Within r2SCAN meta-GGA, monoclinic In₂Mo₂O₇(SeO₃)₂·H₂O (C2/c) is found to have a formation energy relative to the convex hull of 0.0 meV/atom, a cohesive energy of the solid of 4.54 eV/atom and a theoretical density of 4.59 g/cm^3.